Simulation summary

* 3C-SiC (F-43m), B on Si's site next to a vacancy of Si: DFT (r2SCAN) (remark: B_Si–v_Si(0) can rearrange into a lower defect; B_Si–v_Si can rearrange into a lower defect) (0/-) acceptor level above the valence band 0.70 eV